Calculated properties

WO3 (tungsten trioxide) in #157, (10-10) slab
functional: DFT (r2SCAN)
remark: may be polar
surface energy per unit area: 2.21 J m-2